| compound | space group | system | method | remark | result |
|---|---|---|---|---|---|
| substrate-free Hf0.5Zr0.5O2 film with a thickness of 4 cation layers, cut parallel to the (111) plane of the polar Pca21 crystal | - | polar axis along c, alternating Hf and Zr planes, 1 OH⁻ adsorbed on the positive surface and 1 H⁺ on the negative surface per 45 Å² cell | r²SCAN+rVV10 | not checked against measurements | surface excess stress parallel to the cell edge of length 7.14 Å (positive values indicate tension) 5.28 N/m; transverse surface stress (90° to the 7.14 Å cell axis, tensile > 0) 2.91 N/m; magnitude of the surface shear stress along the 7.14 Å cell edge 0.14 N/m |
| gas-phase DEA reaction SiHFBr + e⁻ → SiFBr + H⁻ | - | - | ωB97M-V//ωB97X-D3(BJ) | not checked against measurements | thermochemical threshold at 0 K 0.97 eV |
| O2_S in free-standing monolayer 1T-HfS2 | - | - | r²SCAN+rVV10 with spin–orbit coupling | a shallow level, mostly set by the cell's size; depends on the cell's size; one charge is never the lowest in HSE06 (negative U); such values missed their lab check | (-1/-2) charge transition level above the VBM 0.60 eV; (-1/-2) charge transition level below the CBM 0.96 eV; vacuum-referenced (-1/-2) charge transition level -6.04 eV |
| gas-phase reaction [GaCl2(NH2)]2 → 2 GaCl2(NH2) | - | - | a collision-limit estimate on r²SCAN-D4//PBE0-D3(BJ) | not checked against measurements | log10 k∞ (s⁻¹), upper bound, 200 °C -4.4; log10 k∞ (s⁻¹), upper bound, 300 °C 0.1; log10 k∞ (s⁻¹), upper bound, 400 °C 3.2 |
| ZnGaInO4 | P2/m, monoclinic | N–N defect pair (N(O)–N(O)), Ga and Zn ordered in rows, charge +3, C1 symmetry, local vibrational mode: the only one found about its light atoms, mainly a stretch of N-N | RPBE at r²SCAN's lattice | its lab check passed, but had no case like this; further local modes may be missing | mode frequency (harmonic) 1807 cm⁻¹ |
| RuCp2 adsorbed on bare monoclinic WO3(001) | - | non-dissociative adsorption, θ = 0.92 nm⁻² | HSE06-D3//r²SCAN+rVV10 | not checked against measurements; the gap nearly closes, so it's sensitive to the cell and method | adsorbate binding energy Eb (more negative = stronger binding) -0.81 eV |
| exchange reaction Ni(CH2CHCH2)2(g) + SiH2Cl2(g) → Ni(CH2CHCH2)Cl(g) + SiH2ClCH2CHCH2(g) | - | - | CCSD(T)//ωB97X-D3(BJ) | not checked against measurements; a large T1 diagnostic | enthalpy of reaction at 298 K 63.0 kJ mol⁻¹ |
| a-InGaZnO (In:Ga:Zn = 2:1:1) | - | In atom (bonded to 5 O at 2.05 to 2.29 Å), defect-free quenched configuration #6 | LAK on r²SCAN geometries | such values missed their lab check, which had only other elements; a learned potential made the glass; the sign means little, as η is near 1 | C_Q(¹¹⁵In) 227 MHz |